HSE06 (partly with r²SCAN force constants) + Boltzmann transport (3- and 4-phonon and isotope scattering) run on rhombohedral indium gallium zinc oxide in R3m, rhombohedral, ordered structure model, 300 K, RTA (remark: the real, disordered material conducts heat much less well) finished: phonon mean free path (below which 10% of the heat is carried) = 8.7 nm, phonon mean free path (below which 50% of the heat is carried) = 180 nm, phonon mean free path (below which 90% of the heat is carried) = 2400 nm
r²SCAN + Boltzmann transport (3- and 4-phonon and isotope scattering) run on wurtzite indium nitride in P63mc, hexagonal, T = 300 K, BTE-RTA finished: phonon mean free path (below which 10% of the heat is carried) = 54 nm, phonon mean free path (below which 50% of the heat is carried) = 280 nm, phonon mean free path (below which 90% of the heat is carried) = 3500 nm
r²SCAN + Boltzmann transport (3- and 4-phonon and isotope scattering) run on baddeleyite (zirconium dioxide), T = 300 K, BTE-RTA (remark: the host's anharmonic force constants fit less well than usual) finished: phonon mean free path (below which 10% of the heat is carried) = 2.5 nm, phonon mean free path (below which 50% of the heat is carried) = 27 nm, phonon mean free path (below which 90% of the heat is carried) = 240 nm